Simulation summary

With DFT (PBEsol), we obtain for SiO2 in P3121 (α-quartz structure, in biaxial tension in (0001), equal strains in the plane, free along its normal) (remark: past the first instability in r2SCAN) a mean in-plane true stress (at 34% biaxial strain) of 47.4 GPa, a mean in-plane true stress (at 36% biaxial strain) of 50.0 GPa, a mean in-plane true stress (at 38% biaxial strain) of 52.2 GPa and a mean in-plane true stress (at 39% biaxial strain) of 52.3 GPa.